Computed values

According to DFT (r2SCAN), Nb3CoB7 in Cmcm has a formation energy of -0.64 eV per atom.

According to r2SCAN+rVV10, Rb3Ag3P2 in R-3m has a formation energy of -0.38 eV per atom.

At the r2SCAN+rVV10 level, CsRb₄P₄ in #12 shows a formation energy of -0.54 eV per atom.

At the DFT (r2SCAN) level, La₂Sc₃Si₄ in #62 shows a formation energy of -0.84 eV per atom.